rhombohedral MoSeTe (R3m, No. 160), two-dimensional (2D) nanosheet, 1L by PBE+D3(BJ) (remark: doubtful) → electron effective mass m* 0.61 m₀